Within DFT (PBE), NpPd2Ge2 (I4/mmm) is found to have a volume of 18.7 Å³/atom.
Na4Ba5Pd5 (Pm) was studied in DFT (PBEsol), where its volume equals 32.5 Å³/atom.
Within r2SCAN meta-GGA, Gd2BeO4 (Pnma) is found to have a volume of 13.3 Å³/atom.
Within r2SCAN meta-GGA, Au6BeSi (R-3) (NM calculation) is found to have a volume of 17.1 Å³/atom.